Simulation summary

When the reaction O-H* + HfCp(NMe2)3 → O-Hf(C5H5)(NMe2)2* + HNMe2 (HfCp(NMe2)3 = (cyclopentadienyl)tris(dimethylamido)hafnium) at a full inhibitor layer of 1,2,4-triazole (bound by triazole + OH* → C2H2N3* + H2O; 4.2 per nm²) on amorphous HfO2 with 6.7 OH per nm² (1.19 nm² cell) is calculated with optB88-vdW//r2SCAN+rVV10 (remark: not checked against measurements; a surface atom is drawn up, over an unknown barrier; from a constrained structure, not a true saddle; one patch of a glass that a learned potential made), the saddle-point energy relative to the isolated reactants is 1.26 eV, the E_a from the adsorbed state is 2.44 eV and the transition-state destabilization by the inhibitor (positive if raised), inhibited minus uninhibited surface at their respective best sites is 3.00 eV.

We ran rev-vdW-DF2//r2SCAN+rVV10 on the reaction [C9H17N2]* + Ru(tmm)(CO)3 → [C9H17N2]Ru(tmm)(CO)2* + CO (Ru(tmm)(CO)3 = tricarbonyl(trimethylenemethane)ruthenium) at a full inhibitor layer of 1,3-diisopropylimidazol-2-ylidene (bound by IiPr + H* → C9H17N2*; 0.7 per nm²) on amorphous SiO2 with a methylated surface, used as a model of SiOCH, having 2.8 Si-CH3 and 1.4 OH per square nanometer (1.45 nm² cell) (remark: not checked against measurements; a higher saddle may lie on the way; from a constrained structure, not a true saddle; one patch of a glass that a learned potential made; the slab may have a lower form) and found that its saddle-point energy relative to the isolated reactants is 2.03 eV and its E_a from the adsorbed state is 2.54 eV.

We ran transition-state theory on rev-vdW-DF2//r2SCAN+rVV10 on tetrakis(dimethylamido)hafnium adsorbed on a full inhibitor layer of diethyl disulfide (bound by Et2S2 → 2 C2H5S*; 2.5 per nm²) on bare Ru(0001) slab (1.57 nm² cell, gas at 10 Pa) (remark: not checked against measurements; with estimated vibrations) and found that its log10 of the equilibrium site occupancy (fraction of sites) by the intact molecule at 250 °C, neglecting reactions is -10.4.

When the reaction [C12H28NSi]* + HfCl4 → Cl* + [C12H28NSi]HfCl3* at a full inhibitor layer of (dimethylamino)dimethyl(octyl)silane (bound by SiMe2(nOct)(NMe2) → SiC12H28N* + ½ H2; 1.3 per nm²) on bare Cu(111) slab (1.48 nm² cell, gas at 10 Pa) is calculated with transition-state theory on r2SCAN+rVV10 (remark: not checked against measurements; with estimated vibrations), the log10 of the frequency factor for reaction of the adsorbed molecule in s⁻¹ at 250 °C is 12.7 and the log10 of the surface reaction rate constant relative to the adsorbed state, k in s⁻¹, T = 250 °C is 2.0.

We ran optB88-vdW//r2SCAN+rVV10 on the reaction MoO2Cl2 → MoO2Cl* + Cl* at a full inhibitor layer of iodoethane (bound by EtI → C2H5* + I*; 2.6 per nm²), less one molecule per cell, on bare Mo(110) slab (1.54 nm² cell) (remark: not checked against measurements; the inhibitors move aside, over an unknown barrier) and found that its ΔE_rxn (separated reactants → adsorbed products) is -4.52 eV.

We ran transition-state theory on rev-vdW-DF2//r2SCAN+rVV10 on the reaction MoO2Cl2 → MoO2Cl2* (between the inhibitors) at a full inhibitor layer of butanethiol (bound by BuSH → C4H9S* + ½ H2; 6.1 per nm²), less one molecule per cell, on bare W(110) (1.48 nm² cell, gas at 10 Pa) (remark: not checked against measurements; from a constrained structure, not a true saddle; the adsorbed precursor is ionized, so this holds only at about one per cell; the inhibitors move aside, over an unknown barrier; the reference layer relaxed to a lower form; the top may be a constrained point on the way into the layer; with estimated vibrations) and found that its Arrhenius activation energy E_a with the adsorbed state as initial state, T = 400 °C is 0.37 eV and its log10 of the surface reaction rate constant relative to the adsorbed state, k in s⁻¹, T = 400 °C is 9.4.

We ran rev-vdW-DF2//r2SCAN+rVV10 on the reaction [C7H6O]* + Ru(tmm)(CO)3 → [C7H6O]Ru(tmm)(CO)2* + CO (Ru(tmm)(CO)3 = tricarbonyl(trimethylenemethane)ruthenium) at a full inhibitor layer of benzaldehyde (bound by benzaldehyde → benzaldehyde*; 2.2 per nm²), less one molecule per cell, on clean TiN(100) (1.78 nm² cell) (remark: not checked against measurements; from a constrained structure, not a true saddle) and found that its saddle-point energy relative to the isolated reactants is 0.73 eV and its E_a from the adsorbed state is 1.48 eV.

We ran transition-state theory on optB88-vdW//r2SCAN+rVV10 on tetrakis(dimethylamido)hafnium adsorbed on clean RuO2(110) (1.18 nm² cell) (remark: not checked against measurements; its electronic state is in doubt; r2SCAN+rVV10's magnetism here may be an artefact) and found that its activation energy for molecular desorption from the Arrhenius equation at 250 °C is 4.29 eV, its common logarithm of k_des in s⁻¹ for the molecularly adsorbed species leaving intact at 150 °C is -26.8, its common logarithm of k_des in s⁻¹ for the molecularly adsorbed species leaving intact at 250 °C is -17.1, its common logarithm of k_des in s⁻¹ for the molecularly adsorbed species leaving intact at 350 °C is -10.5 and its common logarithm of k_des in s⁻¹ for the molecularly adsorbed species leaving intact at 450 °C is -5.7.